Simulation summary

[HSE] (112̄0)-oriented RbGeVCl₆ surface (space group P312, #149), 6.5 Å thick film: electron affinity χ = 3.92 eV
[r²SCAN] GeSi₅C₅Sn (space group P3, #143), aluminum-for-silicon substitution (Al(Si)) (site 1 of 3), substituted fraction x = 1/15: unit-cell edge length a = 5.683 Å, lattice constant c = 5.446 Å, mean distance between the dopant and its 3 nearest neighbours = 2.003 Å, volume change per atom = 0.679 %
[r2SCAN+rVV10] pyrite-type SiN₂, cobalt-for-silicon substitution (Co(Si)), substituted fraction x = 1/16: ΔE_sub = 3.17 eV
[r²SCAN] Rb3OI (space group P63/mmc): formation energy per atom = -1.42 eV/atom
[r²SCAN] Co₂NiCu₃Al₆ (space group P1, #1): near-Fermi-level density of states (DOS, window half-width ≈ 0.4 eV) = 0.301 states/eV per atom, degree of spin polarisation around EF = -11.95 %, largest on-site spin moment = 0.764 μB
[GGA-PBEsol] Ba₅Pt₂In (space group Fmmm, #69): near-Fermi-level density of states (DOS, window half-width ≈ 0.4 eV) = 0.767 states/eV per atom
[HSE] Ta2GaC MAX phase (space group P63/mmc), O substituting for C, 1 in 8: near-Fermi-level density of states (DOS, window half-width ≈ 0.4 eV) = 0.306 states/eV per atom
[r²SCAN] (110)-oriented Ba₂Ca₃Ag₂ surface (space group C2/m, #12), 4.2 Å thick film: near-Fermi-level density of states (DOS, window half-width ≈ 0.2 eV) = 0.965 states/eV per atom
[optB88-vdW] Mn5NiS8 (space group I-4m2): near-Fermi-level density of states (DOS, window half-width ≈ 0.4 eV) = 0.541 states/eV per atom, degree of spin polarisation around EF = -39.25 %, largest on-site spin moment = 3.312 μB
[GAM] Cu₂NiAu₃Ag₃In₆ (space group R3, #146) (remark: doubtful: it includes the strain energy of another functional's geometry): formation energy per atom = 0.08 eV/atom
[GGA-PBEsol] Hf₅Mo₅Ge₆ (space group P321, #150), neutral hafnium vacancy defect (v(Hf)) (15-fold site), 32-atom cell, μi = μi(pure element): ΔEf = 2.71 eV
[MVS] GdS2 (space group P21/c): largest on-site spin moment = 6.755 μB
[HSE] Rb2PbO3 (space group Pnma), Ga substituting for Pb, 1 in 4 (remark: doubtful): theoretical largest eigenvalue gap in the neighborhood of the Fermi level = 1.274 eV
[SevenNet-l3i5+D3(BJ) (machine-learned potential)] LiCa₂NSe (space group P4/mmm, #123), neutral xenon interstitial (Xeᵢ), 40-atom cell, μi = μi(pure element): ΔEf = 4.71 eV
[r²SCAN] MgCu₅ (space group R32, #155): near-Fermi-level density of states (DOS, window half-width ≈ 0.2 eV) = 0.289 states/eV per atom
[PBEsol+DMFT] CaMnCl₄ (space group P2/m, #10): maximum long-time d-shell magnetic moment in the paramagnetic phase = 4.877 μB, largest instantaneous d-shell magnetic moment = 4.889 μB